[LDA] bilayer of α-In2Se3-type In2S3 (fourfold side up) on α-In2Se3-type In2S3 (fourfold side down) in AbBcA AcBbA stacking, under -2% biaxial strain, stacking listed bottom to top, anions in uppercase (remark: not checked against measurements; a layer's own planes slip at some shifts, so it may keep its form only by symmetry): total energy relative to the AbBcA BaCcB stacking = 74.83 meV per unit cell, distance from the top atomic plane of the lower layer to the bottom atomic plane of the upper layer = 3.623 Å
[HSE06-D3(BJ) on r2SCAN+rVV10 geometries] bilayer of α-In2Se3-type Al2Te3 (fourfold side up) on α-In2Se3-type Al2Te3 (fourfold side down) in AbBcA AcBbA stacking, stacking sequence read from the bottom up, capital letters denote anions (remark: not checked against measurements; sensitive to the layer spacing, which this method didn't relax): total energy relative to the AbBcA BaCcB stacking = 159.04 meV per unit cell